First-principles data

| Compound | Space group | Functional | Elastic constant C33 [GPa] | Elastic constant C44 [GPa] | Poisson's ratio (Hill average) | Longitudinal speed of sound in a polycrystal [km/s] | Transverse speed of sound in a polycrystal [km/s] | Elastic Debye temperature [K] |
|---|---|---|---|---|---|---|---|---|
| hexagonal Mo₂ZnN | P6₃/mmc | DFT-r2SCAN | 401.4 | 132.8 | 0.328 | 6.297 | 3.184 | 457.4 |